cupric metaphosphate in #15
functional: DFT (r2SCAN)
second-order elastic constant C$_{46}$: -13.7 GPa

K$_{2}$HfBr$_{5}$Cl in #107
functional: r²SCAN+rVV10
formation enthalpy: -1.9 eV per atom

Zr13Fe2 in P-1
functional: DFT (r2SCAN)
average volume per atom: 22 Å3/atom

Mg$_{30}$ZnVO$_{32}$ in #123
functional: r²SCAN+U
magnetic moment: 0.0 μ_B/atom

YScAuZn in F-43m
functional: DFT (r2SCAN)
ε$_{1}$ at 633 nm: -2.0
imaginary part of the dielectric function at 633 nm: 9.6

Y4S3 in C2/m
functional: DFT (r2SCAN)
DOS at the Fermi level: 0.45 per eV per atom

ScUTe$_{3}$ in #63
functional: hybrid DFT (HSE06)
computed E$_{g}$ (one spin channel): 0.34 eV

BaVOF$_{4}$ in #43
functional: r²SCAN+U
Ba-site V$_{zz}$: 5.05 ×10²¹ V/m²
quadrupole asymmetry parameter for barium: 0.54
modulus of the barium nuclear quadrupole coupling e²Qq/h: 28.8 MHz
highest pure quadrupole resonance frequency of barium: 15.1 MHz
V-site V$_{zz}$: 5.64 ×10²¹ V/m²
quadrupole asymmetry parameter for vanadium: 0.47